- Ni7Ge (space group P-6m2), +2.4% biaxial strain in the (0001) plane: GGA-PBEsol strain along the (0001) plane normal -1.863 %
- Hg2Zn5S5Se2 (space group R3m), biaxially strained by +0.8% in the (0001) plane: HSE strain along the (0001) plane normal -0.532 %
- SrLa2SnO6 (space group R3), biaxially strained by -1% in the (0001) plane: HSE strain along the (0001) plane normal 1.310 %
- Sn2Te3 (space group R-3m), biaxially strained by +1.5% in the (0001) plane: rVV10 strain along the (0001) plane normal -2.313 %
- Al3B3Sb4As2 (space group P3m1), biaxially strained by -2.4% in the (0001) plane: r²SCAN strain along the (0001) plane normal 1.075 %
- TiP-type HfAs, biaxially strained by +3% in the (0001) plane: r²SCAN strain along the (0001) plane normal -2.702 %
- LaF2I (space group R-3m), biaxially strained by +1.5% in the (0001) plane: r²SCAN+D3(BJ) strain along the (0001) plane normal -0.729 %
- GdYP2 (space group R-3m), biaxially strained by -2.4% in the (0001) plane: GGA-PBEsol strain along the (0001) plane normal 1.922 %
- La3LuSc2O9 (space group P3m1), biaxially strained by -2% in the (0001) plane: HSE strain along the (0001) plane normal 2.317 %
- Zr5Si4 (space group R-3m), biaxially strained by +2.25% in the (0001) plane: r²SCAN strain along the (0001) plane normal -3.325 %
- TiBi2FeO6 (space group R-3), biaxially strained by -1.5% in the (0001) plane: r²SCAN strain along the (0001) plane normal 1.004 %
- CsTlTaCl6 (space group P3m1), biaxially strained by +1.5% in the (0001) plane: r²SCAN strain along the (0001) plane normal -0.710 %
- B5AlN4P2 (space group R3), -1% biaxial strain in the (0001) plane: HSE strain along the (0001) plane normal 0.570 %
- Ga3AlN3P (space group R3m), biaxially strained by -1.5% in the (0001) plane: HSE strain along the (0001) plane normal 0.708 %
- Au4In3Sb3 (space group P3m1), biaxially strained by +2% in the (0001) plane: r²SCAN strain along the (0001) plane normal -2.051 %
- In3Al2N2P3 (space group R3m), biaxially strained by -2% in the (0001) plane: r²SCAN strain along the (0001) plane normal 1.107 %
- MgPb3Sn2S6 (space group P3m1), biaxially strained by -1.5% in the (0001) plane: r²SCAN strain along the (0001) plane normal 1.415 %
- Pb3Si3N8 (space group P-6), biaxially strained by +0.8% in the (0001) plane: HSE strain along the (0001) plane normal -0.188 %
- Ga2Al2N3P (space group R3m), biaxially strained by -0.5% in the (0001) plane: r²SCAN strain along the (0001) plane normal 0.205 %
- diiron silicide (Fe2Si) (space group P-3m1), biaxially strained by -0.5% in the (0001) plane: GGA-PBEsol strain along the (0001) plane normal 0.326 %
- MnTeS2 (space group R-3m), -2% biaxial strain in the (0001) plane: GGA-PBEsol strain along the (0001) plane normal 1.230 %
- Mg4RhPd2Ag (space group R-3m), biaxially strained by +3% in the (0001) plane: r²SCAN strain along the (0001) plane normal -1.566 %
- V2CrS4Se2 (space group P3m1), biaxially strained by +2.25% in the (0001) plane: rev-vdW-DF2 strain along the (0001) plane normal -1.392 %
- Sc2FeVO6 (space group R3), biaxially strained by -1.6% in the (0001) plane: r²SCAN strain along the (0001) plane normal 1.571 %